Computed values

| compound | space group | method | result |
|---|---|---|---|
| CsRb2CrH6 | Fm-3m | r2SCAN | formation energy -0.3 eV per atom |
| La6C2O2N | C2/m | r2SCAN | mean Bader basin volume (La) 23.5 Å³; mean Bader basin volume (C) 19.3 Å³; mean Bader basin volume (O) 14.8 Å³; mean Bader basin volume (N) 16.5 Å³ |
| Na2CeUTe4 | P2/m | r2SCAN+rVV10 | mean Bader charge (Na) 0.86 e; mean Bader charge (Ce) 1.69 e; mean Bader charge (U) 1.72 e; mean Bader charge (Te) -1.28 e |
| HfNbB4 | P6/mmm | r2SCAN | unscreened plasma energy of free electrons 7.01 eV; least unscreened plasma energy over polarisations 6.64 eV; lowest plasmon 22.61 eV; plasmonic quality −ε1/ε2 at 633 nm 0.45; sunlight absorbed by an opaque piece 36 %; daylight through a 10 nm film 32 % |